First-principles data

Nb6Mo5Mn (Immm, No. 71) / DFT-r2SCAN / niobium 4d occupation number per atom 4.2 / centroid of the occupied Nb 4d PDOS (E_F = 0) -2.21 eV / molybdenum 4d occupation number per atom 5.3 / centroid of the occupied Mo 4d PDOS (E_F = 0) -2.09 eV / manganese 3d occupation number per atom 5.6 / centroid of the occupied Mn 3d PDOS (E_F = 0) -2.57 eV